| Compound | Space group | Functional | Result |
|---|---|---|---|
| In$_{3}$TiRh$_{4}$ | No. 123 | vdW-DF | density of states within about 0.2 eV of the Fermi energy 0.493 states/eV per atom |
| Fe5Ru | C2/m | r2SCAN+rVV10 | density of states within about 0.2 eV of the Fermi energy 0.724 states/eV per atom; spin polarisation of the electronic states near the Fermi level -16.27 %; maximum atom-resolved spin moment 2.841 μB |